CoTi2O10P2 (space group P2_1/c) (at 600 kelvin) was studied in r²SCAN+U, where its intragranular κ_lat along the a axis (grain size 100 nm) equals 2.6 W/(m K), its lattice contribution to the thermal conductivity along b within one grain of size 100 nm equals 2.3 W/(m K) and its c-axis κph within one 100 nm crystallite equals 2.5 W/(m K).
TiGe2O6 (space group C2/c) (at 600 K) was studied in r2SCAN meta-GGA, where its intragranular κ_lat along the a axis (grain size 100 nm) equals 1.4 W/(m K), its lattice contribution to the thermal conductivity along b within one grain of size 100 nm equals 1.5 W/(m K) and its c-axis κph within one 100 nm crystallite equals 2.3 W/(m K).